DFT results

orthorhombic ClK$_2$NbO$_3$ (Aem2, orthorhombic) by r²SCAN+rVV10 => total magnetic moment per atom 0.00 μB/atom
hexagonal La$_7$Lu (P$\bar{6}$m2, hexagonal) by PBEsol, Reuss's bound at 300 K => PBEsol Reuss bulk modulus K$_R$ at 300 K 28.2 GPa
trigonal Al$_2$H$_{18}$InLa$_3$ (P$\bar{3}$, trigonal), temperature: 300, bands: hse06, carriers: holes, doping: 19 by strained cells' stresses (r²SCAN) => P-wave modulus (AMSET input) 115 GPa
B19 MoRh (Pmma, orthorhombic) by LDA => inverse absorption coefficient α⁻¹ at 30.4 nm from time-dependent density functional theory 6.1 nm, inverse absorption coefficient α⁻¹ at 58.4 nm from time-dependent density functional theory 4.6 nm, reflectance at a wavelength of 30.4 nm from time-dependent density functional theory 4.43 %, reflectance at a wavelength of 58.4 nm from time-dependent density functional theory 31.4 %
CsBi2ClF6 (P-3m1) by HSE => computed E$_g$^dir 5.87 eV
TaOCl3 (Immm) by r²SCAN+rVV10 => ε(0) 20.9
monoclinic calcium silicon nitride (Cc, monoclinic) by r²SCAN+rVV10 => phonon energy at which the cumulative ionic screening reaches 90% of its total 127 meV
monoclinic Ac$_2$Mo$_3$Si$_4$ (P2$_1$/c, monoclinic) by r²SCAN => mass per unit volume 7.71 g/cm³, energy relative to the most stable decomposition products 85 meV per atom, cohesive energy E$_c$ 5.17 eV/atom, total density of states (TDOS) at E$_F$ 0.48 per eV per atom
tetragonal HgInMg$_2$ (P4/mmm, tetragonal) by phonons alone in r²SCAN, at 300 K => electron mean free path λ at 300 K (r2SCAN) 14.1 nm
Nb3Ga2 (P4/mbm) by PBEsol, Reuss's bound at 300 K => PBEsol Reuss bulk modulus K$_R$ at 300 K 176.7 GPa
hexagonal AlNaZn$_4$ (P$\bar{6}$m2, hexagonal) by r²SCAN => average volume per atom 17.1 A^3/atom
tetragonal BaHg$_5$Mg$_4$ (P4/mmm, tetragonal) by r²SCAN+rVV10 => photon-energy span of the hyperbolic band 0.00 eV, chroma 9, lightness in CIE L*a*b* colour space 92, a* 0.00, b* color value (+ yellow, − blue) 9, lowest principal plasma energy 4.03 eV